First-principles data

BaSiF6(110) slab (space group Fm-3m, no. 225), film thickness 12.1 Å by PET-MAD-S 1.6 (machine-learned potential) => surface energy 0.52 J/m²
HfPt4S4Se6 (space group C2/m), neutral Se vacancy (site 3 of 3), 30-atom cell, from the pure elements by vdW-DF-cx (remark: doubtful: it includes the strain energy of another functional's geometry) => formation energy 2.00 eV
Ti3Ta3V2C4 (space group P3m1) by DFT (r2SCAN) => density of states within about 0.4 eV of the Fermi level 0.544 states/eV per atom, spin polarisation near the Fermi level 23.38 %, largest spin moment on one atom 1.950 μB
Mg4Ta3TiN8 (space group R-3m, no. 166), neutral nitrogen vacancy (next to 3 Mg, 2 Ta and 1 Ti), 32-site supercell by r2SCAN+SOC => density of states within about 0.4 eV of the Fermi level 0.275 states/eV per atom
Ga4Al2N3P3 (space group P2, no. 3), neutral nitrogen vacancy (next to 2 Al and 2 Ga), 24-site supercell by DFT (LDA) => theoretical gap between filled and empty levels 0.000 eV
L12 TiIr3, scandium substituting for titanium, 1 out of 8 by r2SCAN+SOC => substitution energy 0.47 eV
MoCr4Ir (space group F-43m), Ag substituting for Ir, 1 in 4 by MS0 => density of states within about 0.4 eV of the Fermi level 0.853 states/eV per atom
Pd3Al (space group I4/mcm, no. 140) by PET-OMat-S (machine-learned potential) => elastic constant C44 53.23 GPa, Poisson's ratio (Hill average) 0.369, longitudinal speed of sound in a polycrystal 4.741 km/s, transverse speed of sound in a polycrystal 2.163 km/s, elastic Debye temperature 294.7 K
RbCaSb, (100) film, about 11 Å thick, with magnesium in place of the outermost calcium by HSEsol => electron affinity 2.61 eV
SrPdZnGa2 (space group I-4m2, no. 119), neutral zinc-on-palladium antisite, vs. pure elements, 25 atoms/cell by r2SCAN+D3(BJ) => formation energy 0.60 eV
MoPt3 (space group Pmmm), Ni substituting for Pt (next to 4 Mo and 8 Pt), 4.17% Ni by DFT (r2SCAN) => lattice constant a 2.765 Å, lattice constant b 3.958 Å, lattice constant c 5.507 Å, mean distance from the doped site to its 12 nearest neighbours 2.730 Å, change in volume per atom -0.777 %
H2V2O5 (space group C2/m), (100) surface, 6.0 Å film by hybrid DFT (HSE06) => net magnetic moment 0.22 μB per atom